Computed values

formula	space group	case	functional	remark	result
non-crystalline InGaZnO4 formed by cooling at 3 kelvin per picosecond	-	metal with a share of the trapped electrons at an O vacancy holding one H (charge -1; with two electrons trapped on metals)	r²SCAN ΔSCF	not checked against measurements; a learned potential made the glass; most sites may ionize in a larger cell; most sites are probably less stable than at charge +1	1σ scatter in ΔE_B(Zn 2p) over 9 sites where the atom is Zn 0.18 eV
(103)[010] symmetric tilt grain boundary in C11b MoSi2	-	T = 0 K, tension along the boundary normal with fixed in-plane cell, bicrystal of 36 sites, 3.2 Å wide at its narrowest, 12 Å boundary separation	DFT (PBEsol)	not checked against measurements	relative ideal tensile strength change compared with the pristine crystal tensioned along the same axis in its primitive cell -16.7 %
α-cristobalite SiO2(101) slab terminated by 2.4 Me3SiO and 2.4 OH groups per nm² of surface	-	S atom (bonded to O of the surface; accepting 2 H bonds from O) of adsorbed atomic S, coverage = 0.61/nm2	r²SCAN on r²SCAN+rVV10 geometries	one of several forms of this termination; at best metastable, as a reacted form is lower; less sure, as electrons probably drifted into a level that the hole pulls down	Bader charge on core-ionised S, counting the hole's positive charge 0.23 e; increase in the adsorbate's Bader electron population with the core hole (an overestimate of the charge transfer) 0.63
2H-WS2	P63/mmc	N on S's site, 2H polytype, at the measured lattice, charge 0, C3v symmetry, local vibrational mode: the 2nd highest of 3, 2-fold degenerate	DFT (PBEsol)	-	mode frequency (harmonic) 592 cm⁻¹
amorphous HfO2 with 6.7 OH per nm²	-	recoil ejection of Hf(OH) from the surface, kick along the outward normal to the group Hf(OH) as a whole, which has 5 Hf-O bonds to the surface and whose Hf lies 3.64 Å below the highest atom, 1.19 nm² cell at 0 K, one trajectory after a recoil of 21.96 eV, the departing fragment being the kicked atoms with any ligands that hung on them, less any that have broken away	r²SCAN molecular dynamics	may be off, as the trajectory didn't conserve energy well; a learned potential made the glass	sum of the atomic-sphere magnetic moments of the departing fragment at 11.8 fs 0.00 μ_B; sum of the atomic-sphere magnetic moments of the departing fragment at 23.8 fs 0.00 μ_B; sum of the atomic-sphere magnetic moments of the departing fragment at 35.8 fs 0.00 μ_B; sum of the atomic-sphere magnetic moments of the departing fragment at 50.8 fs 0.00 μ_B; sum of the atomic-sphere magnetic moments of the departing fragment at 65.8 fs 0.00 μ_B; sum of the atomic-sphere magnetic moments of the departing fragment at 83.31 fs 0.00 μ_B
gaseous AuBr2	-	name: gold dibromide	G0W0@ωB97X-D3(BJ)//ωB97X-D3(BJ)	not checked against measurements	IE of occupied level 13, numbered from the top with degenerate levels merged 14.1 eV; IE of occupied level 14, numbered from the top with degenerate levels merged 15.0 eV; IE of occupied level 15, numbered from the top with degenerate levels merged 24.2 eV; IE of occupied level 16, numbered from the top with degenerate levels merged 24.7 eV
Sc in place of one Co atom 1.9 Å below the ferromagnetic Co(0001) surface	-	-	rev-vdW-DF2	-	z(Sc) − z(top atoms of clean surface) -1.86 Å; Sc offset from the lattice site 0.08 Å; shortest Sc–Co distance 2.53 Å; partial charge on Sc from Bader analysis 1.27 e; net change in the slab magnetic moment -3.7 μ_B; maximum host-atom displacement 0.21 Å
amorphous In-Ga-Zn oxide (In:Ga:Zn = 1:2:1)	-	O atom (bonded to 1 In, 1 Ga and 1 Zn; 3.30 Å from the defect) at an O vacancy holding one H (charge +1; as H on metal; the missing O was bonded to 1 In and 2 Ga; nearest metals Ga at 1.8 Å, Ga at 2.2 Å, In at 3.3 Å, In at 3.4 Å and Ga at 3.5 Å)	DFT (r2SCAN)	not checked against measurements; a learned potential made the glass; without the cell's charged background, about 0.2 eV higher per unit of positive charge; with the core hole its sign may differ	O 1s BE shift (initial state only) vs. mean O BE of the defect-free film -0.20 eV; O 1s binding energy shift without final-state effects, relative to the same atom in the absence of the defect 0.32 eV
Ni at the Σ13 (510)[001] symmetric tilt grain boundary in bcc Mo	-	substituting on the most open Mo site, one solute atom per 0.76 nm²	DFT (r2SCAN)	this method missed its lab check	segregation energy relative to a substitutional site in bulk Mo (negative = favorable segregation) -0.04 eV
orthorhombic antimony selenide	-	Zr-for-Sb substitution (Zr_Sb), Wyckoff position 4c, coordinated by 5 Se at an average distance of 2.84 Å	hybrid DFT (HSE06)	less sure for a partly filled d or f shell; this method missed its lab check	ε(+1/-1) − E_v 1.16 eV; E_c − ε(+1/-1) 0.29 eV
cubic boron nitride	-	vacancy–Mg defect pair (V_N–Mg_B), charge +1, spin 1/2, about C3v symmetry, nucleus: B with 4 N at 1.55 to 1.57 Å, 2.56 Å from the atom with the most spin, mean of 3 alike	DD-PBE0 on HSE06 geometries	the sign means little, as η is near 1	nuclear quadrupole coupling constant of ¹¹B -0.41 MHz
thermal ALD of Ru on Ru(10-11) from RuCp2, then O3, then H2	-	doses: 10 Pa for 2 s then 100 Pa for 10 s then 100 Pa for 10 s, with 5 s purges	a mean-field microkinetic model on optB88-vdW//rev-vdW-DF2 (worse than guessing on published processes)	this model missed its lab check; the model has no sink for the precursor's carbon, so any that stays limits growth; self-limited growth	net Ru growth per cycle at 200 °C 0.44 atoms/nm²; net Ru growth per cycle at 300 °C 1.8 atoms/nm²; net Ru growth per cycle at 400 °C 1.9 atoms/nm²
glassy In2O3	-	O atom (neighbours In at 2.10 Å (which has 5 O), In at 2.15 Å (5 O), In at 2.17 Å (6 O), In at 2.18 Å (6 O)), melt-quench model no. 6, without defects, 1 eV smearing, energy calibration from the experimental ZnO peak position	r²SCAN with a full core hole	such values missed their lab check; a learned potential made the glass	O K-edge onset energy (σ = 0.25 Mb) 531.86 eV; absorption-weighted mean photon energy ⟨E⟩ at the O K edge from 528 to 548 eV 538.61 eV; O K-edge XANES peak energy (peak 1 of 4) 533.4 eV; energy of the 2nd of 4 maxima in the oxygen K-edge X-ray absorption spectrum 538.7 eV; energy of the 3rd of 4 absorption maxima at the oxygen K edge 540.8 eV; O K-edge NEXAFS peak position (4th of 4) 546.3 eV
a-Si3N4 (NH2 areal density = 4.3 nm⁻², NH areal density = 4.3 nm⁻²)	-	etch step (*N)2(*NH)Si(NH2) + HCl(g) → (*N)2(*NH)SiCl + NH3(g) (HCl replacing NH2), scission of the 1.71 Å bond at the Si with starting Si-N bonds of 1.71, 1.71, 1.81 and 1.85 Å, in-plane cell area 1.16 nm²	rev-vdW-DF2//r²SCAN+rVV10	r2SCAN+rVV10 missed its lab check on barriers; a higher saddle may lie on the way; its edge-sharing tetrahedra may be unusually reactive; one patch of a glass that a learned potential made; one site of one small amorphous model; the saddle covers only a later part of the step; the saddle covers only part of the step; the surface is metastable, as it has a lower form	reverse activation energy relative to the adsorbed products 1.20 eV
the reaction Al(CH3CH(CH2)CH3)2* + NiCl2* → Al(CH3CH(CH2)CH3)2Cl* + NiCl* on Al-terminated Ni2Al3(10-11)	-	-	RPBE//rev-vdW-DF2	a lower path, on which other bonds change too, may exist	ΔE‡ from the separately adsorbed reactants 0.75 eV
ordered Hf0.5Zr0.5O2	Pc	W–Al defect pair (W_Hf–Al_Hf), polar orthorhombic phase, Hf and Zr in alternate (001) planes, charge 0, spin 1/2, about C1 symmetry, nucleus: Zr with 7 O at 2.01 to 2.35 Å, 3.46 Å from the atom with the most spin	hybrid DFT (HSE06)	not checked against measurements	quadrupole interaction constant eQV_zz/h for zirconium-91 -28.2 MHz; quadrupolar asymmetry parameter η_Q 0.88